Q: What does r²SCAN give for Ca2CuO2F2 (I4/mmm)?
A: The DOS within ~0.2 eV of E_F is 0.105 states/eV per atom.